formula & space group & functional & remark & enthalpy of mixing ΔH_mix from the R-3m end members RbPt2Se3 and RbPt2S3 [meV atom⁻¹] \\
\hline
monoclinic Rb2Pt4SeS5 & No. 8 & LDA & doubtful: it includes the strain energy of another functional's geometry & 1.373 \\